Simulation summary

## Si2CGe (P3m1)
PW91 results
electronic DOS in a window of about ±0.2 eV centered on the Fermi energy: 0.142 states/eV per atom

## trigonal Sn<sub>2</sub>CSi (P3m1, trigonal)
r2SCAN+rVV10 results
electronic DOS in a window of about ±0.2 eV centered on the Fermi energy: 0.320 states/eV per atom

## rhombohedral CdZnTe<sub>2</sub> (R3m, rhombohedral), biaxial ε<sub>∥</sub> = +2%, (0001) plane
bond-order (force field) results
lowest q = 0 optical phonon frequency ν<sub>opt</sub> (minus sign if imaginary): 62.66 cm-1

## tetragonal CaHfNi<sub>2</sub>C<sub>2</sub> (P-4m2, tetragonal), biaxial ε<sub>∥</sub> = -2%, (001) plane
PBE results
electronic DOS in a window of about ±0.2 eV centered on the Fermi energy: 0.448 states/eV per atom
mean biaxial stress (tension positive): -8.107 GPa